Simulation summary

According to rev-vdW-DF2, NbBr5 adsorbed on Si-terminated NbSi2(10-12) precovered with 13.7 Si per nm² (1.53 nm² cell) (remark: the surface itself rearranges; the layer has a lower arrangement that the search missed) has a closest Nb(ads)–Si(surf) contact of 2.64 angstrom, a closest Br(ads)–Si(surf) contact of 2.37 angstrom and a max. Nb-Br bond length (adsorbate) of 2.85 angstrom.